{"formula": "SrCaB₄C₄", "sg": "I422", "xc": "PBEsol+D3", "electron effective mass m* [m0]": 0.65}
{"formula": "Ba₂Lu₂O₅", "sg": "P4/mmm", "xc": "GGA-PBEsol", "electron effective mass m* [m0]": 0.66}
{"formula": "Ga4Se5S", "sg": "Cm", "xc": "optB88-vdW", "electron effective mass m* [m0]": 0.22}
{"formula": "KLi₂Bi", "sg": "R3̄m", "xc": "r²SCAN", "electron effective mass m* [m0]": 0.15}
{"formula": "Ca₃PF₃", "sg": "P2₁/m", "xc": "BLYP", "electron effective mass m* [m0]": 0.58}
{"formula": "FrK2F3", "sg": "P-3m1", "xc": "SG4", "electron effective mass m* [m0]": 0.41}
{"formula": "Rh₂As₂SeS", "sg": "P2₁", "xc": "GGA-PBEsol", "electron effective mass m* [m0]": 0.46}
{"formula": "TiGeO4", "sg": "I-4m2", "case": "-2.4% biaxial strain in the (001) plane", "xc": "GGA-PBEsol", "remark": "doubtful", "electron effective mass m* [m0]": 1.06}
{"formula": "AlGa₃Te₆", "sg": "P1", "xc": "r²SCAN", "electron effective mass m* [m0]": 0.25}
{"formula": "ZnGa2SnN4", "sg": "I-4", "xc": "r²SCAN", "electron effective mass m* [m0]": 0.12}
{"formula": "BaZnS₂", "sg": "R3̄m", "xc": "GGA-PBEsol", "electron effective mass m* [m0]": 0.39}
{"formula": "CsSr₂O₆I", "sg": "R3̄", "xc": "PBEsol+D3(BJ)", "electron effective mass m* [m0]": 0.57}
{"formula": "BaCu₂Te₂", "sg": "P3̄m1", "xc": "GGA-PBEsol", "electron effective mass m* [m0]": 0.35}
{"formula": "Rb2TaNbO6", "sg": "R3m", "xc": "r²SCAN", "electron effective mass m* [m0]": 0.80}
{"formula": "InSeO3F", "sg": "P21/m", "xc": "HSEsol+SOC", "electron effective mass m* [m0]": 0.59}
{"formula": "CuTaN₂", "sg": "R3̄m", "xc": "rSCAN", "electron effective mass m* [m0]": 0.34}